Crystal & Space group & System & Method & Remark & Result & experiment \\
\hline
GeTe(001) surface & P4/m & 9.9-Å-thick slab & vdW-DF3-opt2 & - & electron affinity 4.46 eV & GeTe (R3m): electron affinity = 4.2 eV (2e+20 carriers per cm³, from Al-Al2O3-GeTe junction, tunnelling) \\
AlB2P2As & P21 & neutral vacancy on the phosphorus sublattice (V_P) (next to 4 B), 48-atom supercell & r2SCAN & - & net spin moment of the cell 1 μB; largest spin moment on one atom 0.331 μB & - \\
HfPtAl & P-62c & platinum-site nickel (Ni_Pt) (9-fold site), site fraction 1/12 & HSEsol & - & density of states within about 0.4 eV of the Fermi level 0.283 states/eV per atom & - \\
Ti3CuAl2 & P2/m & - & PBEsol & - & formation energy -0.30 eV/atom & - \\
Sn2Ge6S4Te3Se & Cm & - & r2SCAN & - & computed band gap 0.23 eV & - \\
PdCu5(100) surface & Cmmm & 7.3-Å-thick slab & EV93 & doubtful & density of states within about 0.2 eV of the Fermi level 0.364 states/eV per atom & - \\
La3NbO7 & Cmcm & lanthanum-site calcium (Ca_La) (4-fold site), 8.33% Ca-doped & HISS & - & computed widest gap near the Fermi level 4.190 eV; computed gap between filled and empty levels 0.807 eV; net spin moment of the cell 1 μB; largest spin moment on one atom 0.254 μB & undoped La3NbO7 (phase not stated): band gap = 3.9 eV (powder) \\
orthorhombic LaMnO3 & - & - & r2SCAN+rVV10 & - & largest spin moment on one atom 3.546 μB & ordered moment = 3.7 μB (orthorhombic, for Mn, 4.2 K) \\
B3P2As & Pmm2 & neutral arsenic-on-boron antisite (As_B) (site 3 of 4), 24-atom supercell & PBEsol+D3 & - & computed gap between filled and empty levels 0.000 eV & - \\
ordered Na0.5Li0.5HSe & Pnn2 & - & HSE06 & - & electron effective mass 0.39 m_e & - \\
Ni4Au3(101) surface & I4/mmm & 8.2-Å-thick slab & PBEsol & - & magnetic moment 0.35 μB/atom & - \\
ordered Cs0.5Rb1.5IrClBr5 & Pmm2 & - & r2SCAN & - & mean distance from Rb to its 12 nearest neighbours 3.693 Å & - \\
ordered Cd0.4Hg0.4Zn0.2Se & Cm & - & PBEsol & - & formation energy -0.43 eV/atom & - \\
W5MoN6 & P3m1 & neutral vacancy on the tungsten sublattice (V_W) (site 5 of 5), 48-atom supercell & r2SCAN+SOC & - & density of states within about 0.4 eV of the Fermi level 0.577 states/eV per atom & - \\
UPS & P4/nmm & (100) surface, 11.1 Å film & LDA+SOC & - & density of states within about 0.2 eV of the Fermi level 1.853 states/eV per atom; largest spin moment on one atom 1.342 μB; largest orbital moment on one atom, in size 1.719 μB & - \\
Sc2TaBC & C2 & - & HSE06 & - & formation energy -0.52 eV/atom & - \\
Pd3Cu2(110) surface & P4/mmm & 7.7-Å-thick slab & HSE06 & - & computed band gap 0.00 eV & - \\
ordered GaTe0.5S0.5 & P63mc & free-standing 2D crystal, 1-layer-thick film & rVV10 & - & computed smallest direct gap 0.760 eV & - \\
Sn5Se5S(100) surface & C2/m & 18.3-Å-thick slab & r2SCAN+SOC & - & density of states within about 0.2 eV of the Fermi level 0.370 states/eV per atom & - \\
In6Al2P7Sb & R3m & Ru substituting for In (site 2 of 6), 1 in 18 & r2SCAN+rVV10 & doubtful: the moment doesn't fit the electron count, so bands are partly filled on this k-mesh & computed gap between filled and empty levels 0.000 eV & - \\
ordered Mg0.25Cd0.75Te & Pm-3m & - & PET-OMat-S (machine-learned potential) & - & energy of mixing from CdTe and MgTe in the Fm-3m structure 8.824 meV/atom & - \\
Sr3In2Sn2(100) surface & Immm & 11.4-Å-thick slab & HSE06 & - & work function 3.75 eV & - \\
scheelite-type LiBiF4 & - & fluorine-site chlorine (Cl_F), site fraction 1/16 & HSE06 & - & lattice constant a 5.372 Å; lattice constant c 11.39 Å; mean distance from the doped site to its nearest neighbour 2.447 Å; change in volume per atom 4.461 % & - \\
In2GaAl3P6 & P3m1 & neutral vacancy on the aluminum sublattice (V_Al) (site 2 of 3), 36-atom supercell & MGGAC & doubtful: the moment doesn't fit the electron count, so bands are partly filled on this k-mesh & net spin moment of the cell 2.697 μB; largest spin moment on one atom 0.335 μB & - \\